Calculations on CoSi2(111)/wurtzite AlN(000-1) coincidence interface with Si and N terminations respectively, B on a Si site (areal solute density 1/1.10 nm⁻², commensurate 9:13 surface cells, θ = 13.9°, ε(AlN) = 0.7%, 0.7%) with DFT (r2SCAN) (remark: not checked against measurements; an idealized interface, with no sites tried inside the AlN; the solute relaxes over 1 Å off that site) yield a segregation energy from a substitutional site in bulk CoSi2 (negative if bound) (most stable site) of -1.69 eV.